DFT results

crystal & symmetry & case & method & cell volume per atom [Å³ per atom] \\
\hline
Ga4PAsSb2 & Amm2 & - & SevenNet-0 (machine-learned potential) & 25.8 \\
Ca2NbBiO6 & R3 & - & MACE-MPA-0 (machine-learned potential) & 14.9 \\
Sc₄AuCu₂Zn & No. 166 & - & WC & 17.6 \\
C₁₄H₁₆N₂S₆ & No. 2 & at 4 GPa & r2SCAN+rVV10+SOC & 9.3 \\